First-principles data

formula	case	functional	remark	Bader charge of Mo (ground state) [e]	Bader charge of Mo (with the core hole, counting its charge) [e]	range of the initial-state Mo 3d5/2 shifts over the like atoms (highest less lowest) [eV]
bare Mo(110) slab	surface Mo atom (bonded to 10 Mo, and to C and Co of the adsorbate; 0.1 Å above the adsorbate-free surface's top heavy atom; one of 2 alike) beside intact adsorbed CoCp2, adsorption density 0.89 nm⁻²	r²SCAN on r²SCAN+rVV10 geometries	partly dissociated, with a bond stretched by over 18%	0.18	-0.28	0.22